compound, case, method, remark, adsorption energy (negative if bound) [eV]
O2 adsorbed on amorphous SiO2 with 4.1 OH per nm², "coverage 0.69 per nm², intact", r2SCAN+rVV10, "this method missed its lab check; one small patch, and a learned potential made the glass; the surface is metastable, as it has a lower form", -0.22